First-principles data

formula; symmetry; theory; electrons per atom (filled shells, Y 4d); band centre from the Fermi level (filled shells, Y 4d) [eV]; electrons per atom (filled shells, Ag 4d); band centre from the Fermi level (filled shells, Ag 4d) [eV]; electrons per atom (filled shells, Zn 3d); band centre from the Fermi level (filled shells, Zn 3d) [eV]
Y2Ag5Zn12; R-3m; r²SCAN; 2.7; -2.05; 9.8; -5.35; 10; -7.61